First-principles data

Compound & Space group & Case & Theory & Result \\
\hline
Zn2Ti2N & P-3m1, no. 164 & - & r²SCAN & formation energy -0.94 eV per atom \\
Ta2CsSe4 & P-6m2, no. 187 & - & r²SCAN & total magnetic moment per atom 0.00 Bohr magnetons per atom \\
Ni4YGe & P6222, no. 180 & - & r²SCAN & total magnetic moment per atom 0.00 Bohr magnetons per atom \\
InBa2O3Cl & P4/nmm, no. 129 & - & r2SCAN+rVV10 & shallow-donor binding energy in the hydrogenic effective-mass approximation 28.1 meV; hydrogenic donor radius 14.9 Å; static dielectric constant for point-charge screening 17.3 \\
Mg4Sr3ON4 & R-3m, no. 166 & - & r²SCAN & formation energy -1.22 eV per atom \\
SiAs2O5 & P21, no. 4 & (001) slab & r²SCAN & ionization potential (IP) 6.32 eV \\
Be4CdTe5 & P-4m2, no. 115 & - & r2SCAN+rVV10 & formation energy -0.44 eV per atom \\
Ru2LaSiN & Cmcm, no. 63 & - & HSE & calculated energy gap 0.00 eV \\